{"compound": "thermal ALD of WSi2 on Si-terminated tetragonal WSi2(112) from WBr5, then SiH4, then H2", "system": "doses: 10 Pa for 2 s then 100 Pa for 10 s then 100 Pa for 10 s, with 5 s purges", "method": "a mean-field microkinetic model on optB88-vdW//rev-vdW-DF2 (worse than guessing on published processes)", "remark": "this model missed its lab check; growth from the precursor alone may be false; some by-products' volatility is assumed; saturation is unsure, as dense layers rebuild the surface; etching; that may be false, as this functional puts deposition too far uphill; the amount may depend on the film's assumed reach", "net Si growth per cycle (400 °C) [atoms/nm²]": -3.5, "net W growth per cycle (400 °C) [atoms/nm²]": -1.8}
{"compound": "reactant complex of the gas-phase reaction HfCpCl3 + SiH3NHSiH3 → Hf(N(SiH3)2)Cl3 + CpH", "system": "singlet; second reactant: a molecular model of an imide bridge; surface modeled: silicon nitride", "method": "ωB97X-D3(BJ)", "entropy at 298 K and 1 bar relative to the separated reactants [J/(mol K)]": -222.7, "Hf-Si distance (additional bond between the two reactants) [Å]": 3.02, "Hf-Si Mayer bond order (additional bond between the two reactants)": 0.18, "Hf-H distance (additional bond between the two reactants) [Å]": 2.44, "Hf-H Mayer bond order (additional bond between the two reactants)": 0.13, "total Hirshfeld charge on the first reactant's atoms [e]": -0.14}